PET-MAD-S 1.6 (machine-learned potential) gives Nb2V2Pt [Cm] a cell volume per atom of 15.6 A^3/atom.

MACE-MPA-0 (machine-learned potential) gives rhombohedral Cu$_{2}$NiBa [R3m] (ε$_{biax}$ = +2% in the (0001) plane) a cell volume per atom of 22.4 A^3/atom.

r2SCAN meta-GGA predicts that Cd3ZnS3Te [P3m1] (at 1 GPa) has a cell volume per atom of 25.7 A^3/atom.

PET-MAD-S 1.6 (machine-learned potential) gives trigonal Al$_{2}$B$_{2}$P$_{3}$As [P3m1] a cell volume per atom of 16.4 A^3/atom.

r2SCAN meta-GGA gives tetragonal CoIrCeSi$_{2}$ [I-4m2] a cell volume per atom of 16.0 A^3/atom.

PET-OMat-S+D3(BJ) (machine-learned potential) gives CdN3 [P21/c] (at 8 GPa) a cell volume per atom of 12.9 A^3/atom.

r2SCAN meta-GGA gives Cu4ZnCdSn2S8 [C2] (-2% biaxial strain in the (001) plane) a cell volume per atom of 20.0 A^3/atom.

DFT (PBEsol) gives Ag2HfSe3 [Cmc21] a cell volume per atom of 25.0 A^3/atom.

DFT (PBEsol) predicts that Zr3NbMg2C2 [P3m1] has a cell volume per atom of 17.8 A^3/atom.

optB88-vdW predicts that trigonal ZrS$_{2}$O$_{6}$ [P-3m1] has a cell volume per atom of 14.7 A^3/atom.

EAM (force field) gives tetragonal Cu$_{3}$Pt$_{2}$ [I4/mmm] (remark: doubtful: it relaxed to a cell whose proportions differ from the given one's by over 8%) a cell volume per atom of 12.4 A^3/atom.

PET-MAD-S 1.6+D3(BJ) (machine-learned potential) predicts that tetragonal Bi$_{2}$OS$_{2}$ [P4/nmm] (at 2 GPa) has a cell volume per atom of 21.0 A^3/atom.